DFT results

formula & space group & system & method & remark & result \\
\hline
AlRuO$_4$ & P2$_1$/c & - & PBEsol+U & - & static relative permittivity 24.9 \\
Zn$_6$VO$_4$(PO$_4$)$_3$ & P1 & positive charge carriers (holes) & HSE06+SOC & The holes are so heavy that they may hop rather than move in bands, which the calculation assumes & (PF/τ)_max (300 K) 6.9 ×10¹⁰ W/(m K² s); (PF/τ)_max (600 K) 8.7 ×10¹⁰ W/(m K² s); (PF/τ)_max (900 K) 8.6 ×10¹⁰ W/(m K² s) \\
NH$_4$In(HPO$_3$)$_2$ & P6$_3$mc & negative charge carriers (e⁻) & HSE06+SOC & - & (PF/τ)_max (300 K) 4.4 ×10¹⁰ W/(m K² s); (PF/τ)_max (600 K) 13 ×10¹⁰ W/(m K² s); (PF/τ)_max (900 K) 22 ×10¹⁰ W/(m K² s) \\
lithium tetrabromogallate & P2$_1$/c & - & r²SCAN+rVV10 & - & c$_v$ at 298 K 0.359 J/g·K \\
Cs3Sr2PaS6 & C2/m & at 300 K & r²SCAN+rVV10 & - & phonon frequency below which 50% of the heat is carried 35 cm^-1; phonon frequency below which 90% of the heat is carried 115 cm^-1 \\
orthorhombic strontium stannate & Pnma & Sr 3d5/2 XPS peak & DFT-HSE06 & - & binding energy relative to the valence band maximum 129.27 eV \\
Sr3In2As4 & C2/c & - & r²SCAN+rVV10 & - & c$_v$ at 298 K 0.274 J/g·K \\
Mg$_3$CrN$_4$ & Pmn2$_1$ & calculated at 300 K & DFT-r2SCAN & - & κ$_{lat}$ 27 W m⁻¹ K⁻¹; lattice thermal conductivity κ$_l$ in the absence of isotopic disorder 28 W m⁻¹ K⁻¹; κ$_L$ at 100 nm grain size 14 W m⁻¹ K⁻¹; phonon thermal diffusivity 11 mm²/s; heat capacity at constant volume (C$_v$) 2.39 MJ/(m³ K); anharmonic phonon linewidth as a percentage of phonon frequency (weighted by heat capacity) 0.79 \\